r²SCAN+SOC predicts that tetragonal Nb₅W₄ [I4/mmm, No. 139] has a density of states within about 0.4 eV of the Fermi level of 0.775 states/eV per atom.

r²SCAN+rVV10 gives neutral interstitial P (Pᵢ) in trigonal In₂Ga₂PSb₃ [P3m1, No. 156] (calculated in a cell of 32 atoms) a calculated gap between filled and empty levels of 0.000 eV.